Computed values

When osmium-doped 2H-WS<sub>2</sub> (P63/mmc) at a doping level of 7.7×10²⁰ atoms/cm³ (4.17% W-site substitution) (bulk layered crystal, periodic array of neutral dopants, at the undoped r2SCAN+rVV10 lattice, lowest competing form, site symmetry -6m2) is calculated with r2SCAN+rVV10 (remark: not checked against measurements), the energy relative to the preferred form with site symmetry mm2 is 0.40 eV, the mean nearest-neighbor distance of Os is 2.386 Å, the displacement of Os from the lattice site is 0.00 Å and the magnetic moment per dopant is 1.81 μB.